Computed values

tetragonal MgMnSi(100) (P4/nmm, #129), d_slab = 3.8 Å by PBEsol+DMFT => largest long-lived d-shell local moment in the paramagnetic state 2.982 Bohr magnetons, largest instantaneous d-shell magnetic moment 3.240 Bohr magnetons
tetragonal Cr2FeGaN (P4/mmm, #123), neutral Fe antisite on the Cr site, calculated in a cell of 30 atoms by PBEsol+DMFT => largest long-lived d-shell local moment in the paramagnetic state 2.321 Bohr magnetons, largest instantaneous d-shell magnetic moment 2.955 Bohr magnetons
tetragonal Co2PdPtSi2 (P4mm, #99) by PBEsol+DMFT => largest long-lived d-shell local moment in the paramagnetic state 0.237 Bohr magnetons, largest instantaneous d-shell magnetic moment 1.358 Bohr magnetons
monoclinic FeO6Ta2 (C2/m, #12) by PBEsol+DMFT => largest long-lived d-shell local moment in the paramagnetic state 3.874 Bohr magnetons, largest instantaneous d-shell magnetic moment 3.893 Bohr magnetons
CsCl-type MnPd, Mn-site Ag, 25% Ag substitution by PBEsol+DMFT (remark: not the ground state) => largest long-lived d-shell local moment in the paramagnetic state 4.059 Bohr magnetons, largest instantaneous d-shell magnetic moment 4.129 Bohr magnetons
monoclinic Mo2Se6V (Cm, #8) by PBEsol+DMFT => largest long-lived d-shell local moment in the paramagnetic state 0.405 Bohr magnetons, largest instantaneous d-shell magnetic moment 1.849 Bohr magnetons
tetragonal ordered LaRuGe0.5Si0.5 (P4mm, #99) by PBEsol+DMFT => largest long-lived d-shell local moment in the paramagnetic state 0.066 Bohr magnetons, largest instantaneous d-shell magnetic moment 1.464 Bohr magnetons, quasiparticle mass renormalisation 1.046
rhombohedral InNi2Y(11-20) (R-3m, #166), d_slab = 4.4 Å by PBEsol+DMFT => largest long-lived d-shell local moment in the paramagnetic state 0.069 Bohr magnetons, largest instantaneous d-shell magnetic moment 0.979 Bohr magnetons, quasiparticle mass renormalisation 1.248
tetragonal AuPt9V2 (P4/mmm, #123) by PBEsol+DMFT => largest long-lived d-shell local moment in the paramagnetic state 0.859 Bohr magnetons, largest instantaneous d-shell magnetic moment 2.022 Bohr magnetons
trigonal AlFe8Nb2Ta (P3m1, #156) by PBEsol+DMFT => largest long-lived d-shell local moment in the paramagnetic state 0.878 Bohr magnetons, largest instantaneous d-shell magnetic moment 2.007 Bohr magnetons
hexagonal Ni2PtZn3Zr3(10-10) (P-62m, #189), d_slab = 18.0 Å by PBEsol+DMFT => largest long-lived d-shell local moment in the paramagnetic state 0.051 Bohr magnetons, largest instantaneous d-shell magnetic moment 1.028 Bohr magnetons, quasiparticle mass renormalisation 1.048
Zr2Ti2C3 (C2/m) by PBEsol+DMFT => largest long-lived d-shell local moment in the paramagnetic state 0.099 Bohr magnetons, largest instantaneous d-shell magnetic moment 1.514 Bohr magnetons, quasiparticle mass renormalisation 1.071
rhombohedral AlLa2Pd6(0001) (R-3m, #166), d_slab = 5.8 Å by PBEsol+DMFT => largest long-lived d-shell local moment in the paramagnetic state 0.011 Bohr magnetons, largest instantaneous d-shell magnetic moment 0.671 Bohr magnetons, quasiparticle mass renormalisation 1.009
1T-S2Ti (P-3m1, #164), Ti-site Sb, sublattice concentration 1/9 by PBEsol+DMFT => largest long-lived d-shell local moment in the paramagnetic state 0.042 Bohr magnetons, largest instantaneous d-shell magnetic moment 1.410 Bohr magnetons
hexagonal Co3N, N-site As, sublattice concentration 1/6 by PBEsol+DMFT => largest long-lived d-shell local moment in the paramagnetic state 0.651 Bohr magnetons, largest instantaneous d-shell magnetic moment 1.597 Bohr magnetons
cubic Fe11Ge5 (Pm-3m, #221), neutral Fe-site vacancy (next to 8 Fe), calculated in a cell of 32 atoms by PBEsol+DMFT => largest long-lived d-shell local moment in the paramagnetic state 2.478 Bohr magnetons, largest instantaneous d-shell magnetic moment 2.699 Bohr magnetons